ordered WS1.5Te0.25Se0.25 in Pm
functional: GFN1-xTB (tight binding)
remark: doubtful: it relaxed to a cell whose proportions differ from the given one's by over 8%
harmonic average of the effective mass of holes over crystal directions: 1.361 m0
Hill shear modulus: 44.66 GPa
E_Hill: 110.3 GPa
Γ-point frequency of the computational cell's topmost phonon branch: 434.9 1/cm
Poisson's ratio (Hill): 0.235

BiSbSe4 in P-1
functional: MS-PBEl
harmonic average of the effective mass of holes over crystal directions: 0.344 m0

KTlI2 in C2/m
functional: mTASK
harmonic average of the effective mass of holes over crystal directions: 1.349 m0

Sb2Se3 in P21/c, 2D sheet, 2 layers
functional: rVV10
harmonic average of the effective mass of holes over crystal directions: 0.399 m0

Sr2SnP2 in Cmc21
functional: DFT (r2SCAN)
harmonic average of the effective mass of holes over crystal directions: 0.373 m0

BaAu2SnSe3S in P1
functional: hybrid DFT (HSE06)
harmonic average of the effective mass of holes over crystal directions: 0.595 m0
ΔH_mix relative to BaAu2SnS4 (I222) and BaAu2SnSe4 (I222): 2.673 meV/atom

Pb3Te2Br2 in P-1
functional: DFT-LDA
remark: doubtful
harmonic average of the effective mass of holes over crystal directions: 0.419 m0

ordered Hg0.25Zn0.75S0.25Se0.75 in Cm
functional: DFT (PBEsol)
harmonic average of the effective mass of holes over crystal directions: 0.166 m0
Hill shear modulus: 25.03 GPa
E_Hill: 66.41 GPa
Poisson's ratio (Hill): 0.327
isotropic aggregate VP: 4.018 km/s

Cd4HgSeTe4 in I-4
functional: DFT (r2SCAN)
harmonic average of the effective mass of holes over crystal directions: 0.173 m0
Hill shear modulus: 14.31 GPa
E_Hill: 38.61 GPa
elastic constant C11: 58.21 GPa
elastic constant C12: 32.62 GPa
elastic constant C13: 37.00 GPa

ordered Sn2.5Si0.5N4 in R-3m
functional: DFT-LDA
harmonic average of the effective mass of holes over crystal directions: 0.799 m0

CsKNa10As4 in C2/m
functional: DFT (r2SCAN)
remark: doubtful: the gap is so narrow that the bands may be inverted
harmonic average of the effective mass of holes over crystal directions: 0.211 m0

Ba2LuInO5 in Cm
functional: MGGAC
remark: doubtful
harmonic average of the effective mass of holes over crystal directions: 3.980 m0

ordered Sn0.25Ge0.5Si0.25TeS in P2
functional: DFT (r2SCAN)
harmonic average of the effective mass of holes over crystal directions: 0.914 m0
ΔH_mix relative to SnGe2SiTe8 (P-4) and SnGe2SiS8 (P-4): 24.27 meV/atom

ordered KC2N2I0.5Br0.5 in C2/m
functional: SCAN
remark: doubtful
harmonic average of the effective mass of holes over crystal directions: 1.864 m0

Hf2Pt2AlSb in I-42d
functional: r²SCAN+D3(BJ)
harmonic average of the effective mass of holes over crystal directions: 0.534 m0

ordered Cs0.5K0.25Rb0.25InO in P1
functional: DFT (r2SCAN)
harmonic average of the effective mass of holes over crystal directions: 1.126 m0
ΔH_mix relative to CsRbIn2O2 (Cm) and CsKIn2O2 (Cm): 0.545 meV/atom